langasite-type Sr3Ga3NbSi2O14; hybrid DFT (HSE06); lattice thermal conductivity in its best direction at 300 K by the Boltzmann equation in HSE06 2.02 W/(m K)
Sc3SnSb2 (space group Cmcm); DFT (r2SCAN); bulk modulus 71 GPa